Computed values

monoclinic InSeO3F (space group P21/m, #11), (1 0 0) slab, 8.4 Å slab by r2SCAN+rVV10 -> conduction band minimum below the vacuum level 4.61 eV
orthorhombic Ti2Pt3 (space group Cmcm, #63) by r2SCAN+SOC -> calculated bandgap 0.00 eV
FeCoNi4 (space group Pmm2) by MEAM (force field) (remark: without LO-TO splitting) -> ω_max(Γ) 315 cm-1
rhombohedral MgSnP (space group R-3m, #166), (10-11) slab, 7.6 Å slab by r2SCAN -> work function φ 4.24 eV
tetragonal Zn4SSe2Te (space group I-4, #82), neutral antisite zinc on the sulfur sublattice, supercell size: 32 atoms by SCAN+rVV10 (remark: doubtful: the moment doesn't fit the electron count, so bands are partly filled on this k-mesh) -> net spin magnetisation per cell 0.814 Bohr magnetons, maximum site-projected spin moment 0.093 Bohr magnetons
trigonal Mg3RhCu2 (space group P-3m1, #164), (10-10) slab, 7.6 Å slab by HSE06 (remark: doubtful: it includes the strain energy of another functional's geometry) -> surface energy σ 1.22 J m⁻²
CuGaSiSe4 (space group I-4), neutral Si vacancy, 35-atom cell by DD-RSH-CAM -> calculated maximum gap around the Fermi energy 2.293 eV, calculated electronic gap between occupied and empty levels 2.293 eV
orthorhombic HgHfTiAg (space group Cmm2, #35) by HISS+SOC -> N(E) within ~0.4 eV of E_F 0.294 states/eV per atom
IrPd8 (space group I4/mmm), (001) surface, 7.7 Å film by SevenNet-0 (machine-learned potential) -> surface energy σ 1.33 J m⁻²
CoPdNi2 (space group P4/mmm), (110) surface, 9.1 Å film by PBEsol+SOC -> magnetization M 0.88 μ_B/atom
triclinic Li4Si2Se3S3 (space group P1, #1) by PET-OMAD-S (machine-learned potential) -> shear modulus (VRH average) 12.78 GPa, VRH Young's modulus 34.10 GPa, largest normal-mode wavenumber at the simulation cell's Brillouin-zone center 552.7 cm-1, mixing energy relative to Li2SiS3 and Li2SiSe3 in the Cmc21 structure 4.600 meV per atom, VRH Poisson's ratio 0.334, polycrystalline longitudinal sound velocity 4.299 km/s
monoclinic Hg3SSe2 (space group Cc, #9) by r2SCAN -> mean atomic volume 28.3 Å³ per atom